Calculated properties

## Au2MgSiTe4 (space group I-4)
HSE06 hybrid DFT results
formation energy: -0.3 eV/atom

## In3Al3NP5 (space group P3m1), at 1.5 gigapascals
GFN1-xTB (tight binding) results
lowest q = 0 optical phonon frequency ν_opt (minus sign if imaginary): 28.54 cm-1

## HfZrCS (space group P63mc)
r2SCAN meta-GGA results
formation energy: -1.6 eV/atom

## La2YInN (space group P4/mmm)
HSEsol results
calculated E_g: 0.0 eV